Computed values

Within RPBE//rev-vdW-DF2, Al(C2H5)2(acac) adsorbed on Al-terminated RuAl(100) (acac: acetylacetonate) (remark: the same calculation in rev-vdW-DF2 missed its lab check) is found to have a binding energy to the surface (negative if bound) of -0.76 eV and an energy of formation from Al(s), CH4(g), H2O(g) and H2(g) of 6.96 eV.
ZnO (P63mc) with F on 2.78% of the O sites (1.2×10²¹ cm⁻³) (periodic array of neutral dopants, at the undoped r2SCAN lattice, no spin-orbit coupling) was studied in TASK on r2SCAN geometries (remark: not checked against measurements), where its doping-induced valence band edge shift (aligned at the host cores) equals -0.014 eV, its remaining spectral weight at the top of the valence band equals 92 %, its F character of the VBM equals 0.1 %, its dopant-induced CB edge shift (host-core reference) equals -0.111 eV, its unfolded weight at the conduction band edge E_c equals 99 % and its F contribution to the conduction band minimum equals 0.6 %.
single-layer GaTe with a GaSe-type structure stacked on polar single-layer α-In2Se3 (1×1 on 1×1 cells, the polar layer strained to fit, the polar layer's dipole towards GaSe-type GaTe, which lies on its fourfold side) was studied in rev-vdW-DF2 with spin-orbit coupling (remark: not checked against measurements), where its conduction band edge of GaSe-type GaTe relative to the vacuum below the polar layer equals -5.427 eV.
The reaction AlEt3 → AlEt2* + Et* (AlEt3 = triethylaluminium) at a full inhibitor layer of (dimethylamino)trimethylsilane (bound by SiMe3(NMe2) → SiC5H14N* + ½ H2; 1.9 per nm²) on clean Ru(0001) (1.57 nm² cell, gas at 10 Pa) was studied in transition-state theory on r2SCAN+rVV10 (remark: not checked against measurements; from a constrained structure, not a true saddle; the inhibitors move aside, over an unknown barrier; the product can fall back, so it assumes a further step that takes 1 s; the top may be a constrained point on the way into the layer; with estimated vibrations), where its log10 of the net rate per site in s⁻¹ at 150 °C, ignoring competing reactions equals -1.7, its log10 of the net rate per site in s⁻¹ at 250 °C, ignoring competing reactions equals -1.9 and its log10 of the net rate per site in s⁻¹ at 350 °C, ignoring competing reactions equals -3.7.
the electron-impact fragmentation of TiF4(C2H4) gas into the anion TiF4⁻ and the cation C2H4⁺ was studied in B2GP-PLYP-D3(BJ)//ωB97X-D3(BJ) (remark: not checked against measurements), where its thermodynamic threshold energy at 0 K equals 8.81 eV.
An unsupported Ø 0.98 nm nanowire with [110] axial orientation, made of cubic rhodium aluminide (RhAl) in Pm-3m (24 atoms per repeat, as Al12Rh12, 300 K, current along the wire) was studied in PBEsol on rescaled r2SCAN geometries (remark: not checked against measurements), where its ballistic electrical conductance for a chemical potential shift of -0.2 eV equals 5.41 G₀, its ballistic electrical conductance for a chemical potential shift of -0.1 eV equals 6.72 G₀, its ballistic electrical conductance for a chemical potential shift of +0.1 eV equals 5.63 G₀ and its ballistic electrical conductance for a chemical potential shift of +0.2 eV equals 7.59 G₀.
the gas-phase ion-pair formation e⁻ + TaEtCl → TaCl⁻ + C2H5⁺ + e⁻ was studied in CCSD(T)//ωB97X-D3(BJ) (remark: not checked against measurements; a ground state's spin is unsure; spin-contaminated), where its thermodynamic threshold energy at 0 K equals 10.08 eV.
Within r2SCAN with a full core hole, the O atom (of those within 4 Å) whose 1s level changes most at an O vacancy (charge 0) in glassy InGaZnO4 (remark: such values missed their lab check; a learned potential made the glass; some sites may ionize in a larger cell; some sites include a lasting rearrangement of the glass) is found to have a normalized first moment of the O K-edge XAS (528 to 548 eV, 1 eV broadening, aligned to the measured ZnO peak), averaged across the 3 sites with bonds to 2 Ga and 1 Zn of 538.75 eV, a normalized first moment of the O K-edge XAS (528 to 548 eV, 1 eV broadening, aligned to the measured ZnO peak), averaged across the 6 sites with bonds to 1 Ga and 2 Zn of 538.64 eV, a normalized first moment of the O K-edge XAS (528 to 548 eV, 1 eV broadening, aligned to the measured ZnO peak), averaged across the 6 sites with bonds to 2 In and 1 Ga of 538.56 eV, a normalized first moment of the O K-edge absorption spectrum over 528–548 eV (1 eV broadening, calibrated to the measured ZnO peak, 8-site average for O bound to 2 In, 1 Ga and 1 Zn) of 538.53 eV, a normalized first moment of the O K-edge XAS (528 to 548 eV, 1 eV broadening, aligned to the measured ZnO peak), averaged across the 3 sites with bonds to 2 In and 2 Zn of 538.64 eV and a normalized first moment of the O K-edge XAS (528 to 548 eV, 1 eV broadening, aligned to the measured ZnO peak), averaged across the 3 sites with bonds to 3 In and 1 Ga of 538.37 eV.